Simulation summary

CaMg2MoO6 in R3, No. 146, neutral vacancy on the O sublattice (V_O) by r2SCAN → vacancy-induced change in total magnetic moment 2 Bohr magnetons
YIrZn in Cmcm, No. 63, neutral vacancy on the Zn sublattice (V_Zn) by r2SCAN → vacancy-induced change in total magnetic moment 0.00 Bohr magnetons
KAgSe in P63/mmc, No. 194, neutral vacancy on the K sublattice (V_K) by r2SCAN → vacancy-induced change in total magnetic moment 0.00 Bohr magnetons
Ni2Pd3Be3 in P4/mmm, No. 123, neutral vacancy on the Ni sublattice (V_Ni) by r2SCAN → vacancy-induced change in total magnetic moment 0.00 Bohr magnetons
KDySiO4 in Pnma, No. 62, neutral vacancy on the O sublattice (V_O) by r2SCAN (remark: 4f moments left out) → vacancy-induced change in total magnetic moment 0.00 Bohr magnetons
K5Ba3Bi4Hf4O24 in P-42m, neutral O vacancy by r2SCAN → vacancy-induced change in total magnetic moment 0.00 Bohr magnetons
Si39C41 in P-4, No. 81, neutral vacancy on the Si sublattice (V_Si) by r2SCAN → vacancy-induced change in total magnetic moment 0.00 Bohr magnetons
Ti2SnO6 in P-31m, neutral O vacancy by r2SCAN → vacancy-induced change in total magnetic moment 0.00 Bohr magnetons